At the PBE+U level, Rb₂Nb₄V₂O₁₃ (No. 12) shows a volume of 14.9 Å³ per atom. At the PBE0@PBE level, a free-standing 2D crystal of Sb₄SSe₃Te₂ shows an ionization energy of 5.68 eV.